Calculated properties

SCAN run on Ti2PtAg (space group No. 123) finished: density of states N(E) averaged over approximately EF ± 0.2 eV = 1.196 states/eV per atom
rSCAN run on VGa3 (space group No. 223) (remark: not the ground state) finished: density of states N(E) averaged over approximately EF ± 0.2 eV = 0.549 states/eV per atom, spin polarization near the Fermi level = 15.00 %, largest local magnetic moment (spin contribution) = 2.466 μB